Calculated properties

ZnIr2Hf3 (space group Cmmm, No. 65); r2SCAN; ħω_p 4.50 eV; RMS Fermi velocity 4.72 ×10⁵ m/s; ρλ 12.1 ×10⁻¹⁶ Ω m²; lowest free-carrier plasma energy 3.42 eV; ħω_p (max) 5.69 eV; ρλ along the most favorable axis 7.98 ×10⁻¹⁶ Ω m²
SnCoLa3 (space group P-1, No. 2); r2SCAN; volume 28.4 Å³/atom
AgPd2Fe (space group P4/mmm, No. 123); r2SCAN; CIE 1976 lightness 81; CIELAB red-green coordinate a* -2; b* -3; chroma C* 3
Ga2AuIr2MnTi2 (space group Pmm2, No. 25); r2SCAN; average volume of titanium atoms by Bader partitioning 9.5 Å^3; average volume of manganese atoms by Bader partitioning 12.3 Å^3; average volume of iridium atoms by Bader partitioning 20.9 Å^3; average volume of gold atoms by Bader partitioning 19.1 Å^3; average volume of gallium atoms by Bader partitioning 13.0 Å^3
Ca5GeBi2 (space group Pnma, No. 62); r2SCAN + spin-orbit coupling; magnitude of the valence-band spin splitting 0.00 meV; valence-band spin-splitting coefficient α 0.00 eV Å; SOC-induced conduction-band spin splitting 0.00 meV; conduction-band spin-splitting coefficient α 0.00 eV Å
Sr4Pd2Ag3 (space group C2/m); r2SCAN; imaginary part of the interband dielectric function at 0.5 eV 59; imaginary part of the interband dielectric function at 0.75 eV 48; imaginary part of the interband dielectric function at 1 eV 30; imaginary part of the interband dielectric function at 1.25 eV 19; imaginary part of the interband dielectric function at 1.5 eV 14; imaginary part of the interband dielectric function at 2 eV 7.9
alpha-W2PrLiO8; r2SCAN (remark: 4f levels left out); energy above hull (E_hull) 0.0 meV/atom; mass density 6.76 g cm⁻³; formation energy with SOC -2.697 eV per atom
Cu6Pd6La (space group Immm, No. 71); r2SCAN; width of the energy range where the principal components of Re ε differ in sign 0.00 eV; ⟨ε_2^inter⟩ (800–2500 nm) 36
AlIr2TaLa (space group I-4m2, No. 119); r2SCAN; CIE 1976 lightness 73; CIELAB red-green coordinate a* 4; b* -3; chroma C* 5
Sc6MnNi5 (space group Pmma); r2SCAN; 3d orbital population per Sc atom (occupied states) 2.0; barycentre of the filled part of the Sc 3d band referenced to the Fermi energy -2.08 eV; 3d orbital population per Mn atom (occupied states) 5.5; barycentre of the filled part of the Mn 3d band referenced to the Fermi energy -3.51 eV; 3d orbital population per Ni atom (occupied states) 8.9; barycentre of the filled part of the Ni 3d band referenced to the Fermi energy -2.13 eV
C2H6Cd3I6N2O2 (space group Pnnm, No. 58); HSE06; calculated lowest direct bandgap 3.46 eV; calculated band-gap energy (incl. SOC) 3.18 eV; calculated E_g^dir (with SOC) 3.30 eV
NaH2PO4 (space group P2_1/c, No. 14); r2SCAN; Bader partial charge averaged over Na sites 0.91 e; Bader partial charge averaged over H sites 0.66 e; Bader partial charge averaged over P sites 3.87 e; Bader partial charge averaged over O sites -1.53 e
C8H6AgNO2 (space group P21/c); r2SCAN+rVV10; valence-band separation E_v1 − E_v2 0.00 eV
Ir2Zn3Sn2 (space group P63/mmc); r2SCAN; electronic density of states at the Fermi level N(E_F) 0.41 per eV per atom
NaZn2GaCl6 (space group C2/c); r2SCAN+rVV10 shifted to the HSE06 gap; direct absorption edge (α = 1 μm⁻¹) 4.39 eV; calculated onset–gap separation (E_onset − E_gap) 0.06 eV; direct absorption edge (α = 10 μm⁻¹) 4.64 eV; optical absorption coefficient for vertical transitions at a wavelength of 589 nm 0.00 per μm; ideal solar cell efficiency for a 0.5 μm thick absorber with direct absorption only 0.0 %
pyrochlore Ru2Gd2O7; r2SCAN; Bader partial charge averaged over Gd sites 2.18 e; Bader partial charge averaged over Ru sites 1.90 e; Bader partial charge averaged over O sites -1.17 e